First-principles data

Formula; Space group; Theory; Mean distance between the silver site and the 10 closest atoms [Å]
monoclinic GaAgCl2Br2; C2/m; rev-vdW-DF2; 3.208
monoclinic Ag2Au3Pd2Si3; P2/m; PBEsol; 2.833